Calculated properties

- Ba8Au2P (space group C2/m): DFT-r2SCAN total spin magnetization with SOC 0.92 μB per formula unit
- AuNi₉Ta₂ (space group P4/mmm, #123): DFT-r2SCAN total spin magnetization with SOC 0.39 μB per formula unit
- U₃ScBa₄O₁₂ (space group C2/m, #12): r²SCAN+U total spin magnetization with SOC 4.72 μB per formula unit
- V5Cr4Ir (space group P4/mmm): DFT-r2SCAN total spin magnetization with SOC 1.31 μB per formula unit
- Ru₅WV₄ (space group P4/mmm, #123): DFT-r2SCAN total spin magnetization with SOC 2.36 μB per formula unit
- MoV₈Hf₃ (space group R3m, #160): DFT-r2SCAN total spin magnetization with SOC 3.09 μB per formula unit
- Ti3CoTe (space group P21/m): DFT-r2SCAN total spin magnetization with SOC 0.55 μB per formula unit
- La3SnAs (space group Pnma): r²SCAN+rVV10 total spin magnetization with SOC 0.82 μB per formula unit